Computed values

CaZn$_{6}$Ge$_{2}$ (calcium zinc germanide) (P4/mmm, tetragonal)
functional: r²SCAN
calculated energy band gap: 0.0 eV

RbSnCl2I (P-1), neutral Cl vacancy, 30-atom cell, from the pure elements
functional: GGA-PBEsol
formation enthalpy: 2.6 eV

Ti8SnGeN4O2 (Imm2)
functional: GGA-PBEsol
heat of formation: -1.8 eV/atom

HfCrP (hafnium chromium phosphide), thin film exposing the (001) face, thickness ≈ 8 Å, Nb substituted for the outermost Hf
functional: LDA
remark: doubtful
workfunction: 4.5 eV

As2 O8 Si1 Sr1 (C2/m, monoclinic)
functional: SevenNet-l3i5+D3(BJ) (machine-learned potential)
heat of formation: -2.0 eV/atom

Zr2RuZn3 (R-3m), neutral Zr-on-Zn antisite, 24-atom cell
functional: r²SCAN
average outward displacement of the defect's nearest neighbors: 0.073 Å
maximum atomic displacement in the host lattice: 0.099 Å

SrRuAgP (strontium ruthenium silver phosphide) (P4/nmm, tetragonal)
functional: mBEEF
calculated energy band gap: 0.0 eV

Ca4Mg (P-421c), (110) surface, 14.9 Å film
functional: MEAM (force field)
surface energy γ: 0.4 J/m²